Calculated properties

| Formula | Symmetry | System | Functional | Remark | Result |
|---|---|---|---|---|---|
| (010)-oriented Ti$_{6}$VRh$_{5}$ surface | #65 | film thickness 6.4 Å | PBEsol+DMFT | - | largest local d moment surviving at long times in the paramagnet 0.676 Bohr magnetons; maximum equal-time d-shell moment 1.975 Bohr magnetons; m*/m$_{band}$ 1.319 |
| Y$_{3}$InO | #221 | Cd substitutional on In, 1-in-8 replacement | SevenNet-0 (machine-learned potential) | - | energy of substitution 0.76 eV |
| MgCo$_{3}$Al$_{2}$ | - | (110) slab, approximately 8 Å thick, with Ga on the outermost Al sites | DFT (PBEsol) | - | average nearest-neighbor distance ⟨d$_{NN}$⟩ 2.425 Å; thickness between the outermost atoms 6.743 Å; substituent–host NN distance in the slab 2.393 Å |
| NiC$_{2}$O$_{4}$ (nickel(II) oxalate) | #14 | Co substitutional on Ni, 1-in-4 replacement | B1WC | not the ground state | theoretical largest energy gap near the Fermi level 3.366 eV; theoretical electronic gap between occupied and empty levels 3.366 eV; cell spin magnetic moment 9 Bohr magnetons; largest atomic spin magnetic moment 2.715 Bohr magnetons |
| Hf$_{2}$ZrSn$_{2}$Se$_{10}$ | #164 | neutral antisite Se on the Sn sublattice, 45-atom supercell, elemental reference states | HSE06+D3(BJ) | doubtful: it includes the strain energy of another functional's geometry | formation energy E$_{f}$ 2.20 eV |
| Ta$_{2}$Mo$_{3}$C$_{2}$N$_{3}$ | #156 | - | DFT (r2SCAN) | - | lattice parameter a 2.922 Å; lattice constant c 14.21 Å |
| (001)-oriented MgZrRh surface | #62 | film thickness 16.3 Å | DFT (LDA) | - | vacuum work function 3.78 eV |
| RuPt | #123 | - | DFT (r2SCAN) | - | lattice parameter a 2.714 Å; lattice constant c 3.908 Å; crystal density 17.08 g/cc; average nearest-neighbor distance ⟨d$_{NN}$⟩ 2.714 Å; minimum distance between any two atoms 2.714 Å |